First-principles data

1. α-cristobalite SiO2(101) with 4.9 F per nm², one impact of a neutral 25 eV Ar atom, incident along the normal, aimed at a point 0.1 Å from the highest Si atom, on a line that passes 0.72 Å from F 1.3 Å above the top and 0.10 Å from Si 0.1 Å below the top, slab at 0 K: r2SCAN meta-GGA (remark: not checked against measurements; one trajectory, not a mean) ΔE from the pre-impact slab and free projectile to the relaxed slab and everything that left it, at rest 4.04 eV
2. Si(111) fully capped with H on top Si sites, 5.2 nm⁻² of which have been exchanged for F, one impact of a neutral 50 eV Ar atom, normal incidence, impact parameter 1.28 Å to F (1.6 Å above the top) and 1.25 Å to Si (0.1 Å below the top), slab at 0 K: r2SCAN+rVV10 on r2SCAN geometries (remark: not checked against measurements; a longer run might end differently; one trajectory, not a mean) ΔE_final of the relaxed Ar-holding slab and everything that left it, at rest, relative to the untouched slab plus free Ar 11.38 eV